DFT results

According to rev-vdW-DF2, Sc substituting for Ti (11-fold site) in Ti (P6/mmm) (5.56% Sc) has a D(E) averaged from about 0.4 eV below to about 0.4 eV above EF of 1.189 states/eV per atom.
According to PBEsol, a neutral gallium antisite on the beryllium site (Ga_Be) in Ti3GaBe2 (P-3m1, no. 164) (calculated in a cell of 36 atoms) has a D(E) averaged from about 0.4 eV below to about 0.4 eV above EF of 0.720 states/eV per atom.
At the PBEsol+D3(BJ) level, a neutral magnesium vacancy (V_Mg) in PbMgLi2 (Fm-3m, no. 225) (calculated in a cell of 32 atoms) (remark: doubtful) shows a D(E) averaged from about 0.4 eV below to about 0.4 eV above EF of 0.264 states/eV per atom.
At the r2SCAN+D4 level, a neutral Ag vacancy (site 1 of 2) in LiAg (P3m1) (36-atom cell) shows a D(E) averaged from about 0.4 eV below to about 0.4 eV above EF of 0.330 states/eV per atom.
At the PBE level, Al2Ti5C3 MAX phase shows a D(E) averaged from about 0.4 eV below to about 0.4 eV above EF of 0.340 states/eV per atom.
According to LDA, HfSTe (P3m1, no. 156) has a D(E) averaged from about 0.4 eV below to about 0.4 eV above EF of 0.176 states/eV per atom.
At the PBEsol level, a neutral ruthenium vacancy (V_Ru) in RuSrO3 (Cmcm, no. 63) (calculated in a cell of 30 atoms) shows a D(E) averaged from about 0.4 eV below to about 0.4 eV above EF of 0.674 states/eV per atom.
At the PBEsol level, a neutral Ti vacancy in Ti3Co3GeSi2 (P31m) (27-atom cell) shows a D(E) averaged from about 0.4 eV below to about 0.4 eV above EF of 0.735 states/eV per atom.